First-principles data

r²SCAN+rVV10 run on SmSb3Se6 (P21/m), (20-1) surface (remark: may be polar) finished: surface energy = 0.40 J/m2
r²SCAN run on CaSnO3 (Pnma), (010) surface finished: surface energy = 1.49 J/m2
r²SCAN run on Sc3ZrO(111) (P4/mmm) finished: surface energy = 1.26 J/m2
r²SCAN run on V20RuSi4C7(130) (Cmm2) (remark: perhaps lowered by a distortion) finished: surface energy = 2.79 J/m2
r²SCAN run on ZrCuCd(001) (P4/nmm) finished: surface energy = 0.85 J/m2
r²SCAN+rVV10 run on ZrTiSe4(001) (P2/m) finished: surface energy = 0.17 J/m2
r²SCAN run on CaLaFeSnO6(11-3) (Pc) finished: surface energy = 1.25 J/m2
r²SCAN run on TaRuPd2 (P4/mmm), (111) surface finished: surface energy = 2.21 J/m2
r²SCAN run on LiMgAlSe3(111) (Cm) finished: surface energy = 0.53 J/m2
r²SCAN run on Sr2ScNbO6 (P21/c), (001) surface finished: surface energy = 1.25 J/m2
r²SCAN run on NiOs (P4/mmm), (100) surface, no spin finished: surface energy = 2.70 J/m2
r²SCAN run on Rb3AuSn4(110) (Pmmn) finished: surface energy = 0.20 J/m2
r²SCAN run on CuHg2InS4 (I-4), (101) surface finished: surface energy = 0.45 J/m2
r²SCAN run on Zr4CuAl(102) (P4/mmm) finished: surface energy = 1.85 J/m2
r²SCAN run on Zr2Cu2In(101) (P4_2/mnm) finished: surface energy = 1.71 J/m2
r²SCAN run on ZrTiIr(210) (Pnma) finished: surface energy = 2.07 J/m2
r²SCAN run on Ta2Ni3Ru3(111) (Pmmm) finished: surface energy = 2.86 J/m2
r²SCAN+rVV10 run on BaZr(AsO4)2 (C2/m), (001) surface finished: surface energy = 0.81 J/m2
r²SCAN run on MnO2(110) (I4/m) finished: surface energy = 0.91 J/m2
r²SCAN run on Mo2CuAl5(100) (P4/mmm) finished: surface energy = 2.16 J/m2
r²SCAN run on MgGa2SnAs4(001) (I-42m) finished: surface energy = 0.79 J/m2
r²SCAN+U run on Mg3Ni3MnO8 (C2/m), (001) surface finished: surface energy = 1.18 J/m2
r²SCAN+rVV10 run on BiScSe3 (Pnma), (001) surface finished: surface energy = 0.25 J/m2
r²SCAN run on Ta6W3Re (P21/m), (010) surface finished: surface energy = 3.02 J/m2